Calculated properties

crystal; space group; system; method; calculated band gap [eV]
monoclinic CsNaGeF₆; C2; -; DD-r2SCANH; 12.49
orthorhombic TiCl₂; Fmm2; -; r2SCAN+D3(BJ); 0.89
orthorhombic TaTi₂Mo₅; Fmmm; -; HSE06; 0.00
orthorhombic Cd₃Zn₂SeTe₄; Imm2; (010)-oriented surface, 8.8 Å thick film; SOGGA; 1.22
tetragonal ScTaGa; P4/nmm; (001)-oriented surface, 14.9 Å thick film; rev-vdW-DF2; 0.00
monoclinic BaCaAu₂Sb₂; C2/m; -; HSE06; 0.00
trigonal Sc₉Bi₃C₂N; P-3m1; -; HSEsol; 0.00
ullmannite-type IrBiTe; -; -; r2SCAN; 0.65
Cd4HgS4Se; Cm; (010) surface, 4.2 Å film; HISS; 3.14
CaMgPt2Al; I-4m2; (100) surface, 10.2 Å film; HSE06; 0.00
In3Ga4AlAs8; Pm; -; GW (G₀W₀@r2SCAN); 0.73
rhombohedral MgLaPdAg; R3m; (11-20)-oriented surface, 7.0 Å thick film; HSE06; 0.00
orthorhombic Bi₄O₄TeS; Cmmm; -; mBEEF; 0.52
monoclinic MgAl₂Se₃S; Cm; -; GW (G₀W₀@HSE06); 3.94
MgCu2Se2; R-3m; (11-20) surface, 3.9 Å film; PBEsol+D3; 1.63
rhombohedral Pt₃Ag; R-3m; -; r2SCAN; 0.00